- H-terminated Ge(111) (one H per top-layer Ge atom), surface Ge atom (bonded to 3 Ge, and to Mo of the adsorbate; level with the adsorbate-free surface's top heavy atom) beside the adsorbed product of the step Ge-H* + MoO2Cl2 → Ge-MoO2Cl* + HCl, adsorbate coverage of 0.80 per nm²: HSE06 ΔSCF on r²SCAN+rVV10 geometries (remark: its lab check passed, but had no case like this; a 3p hole stands in for the 3d one; the product may have lower forms) Ge 3d5/2 core ionization energy (relative to the vacuum level of the surface with no adsorbate, calibrated using one experimental peak) 33.86 eV, XPS chemical shift of Ge 3d5/2 from the substrate component 0.05 eV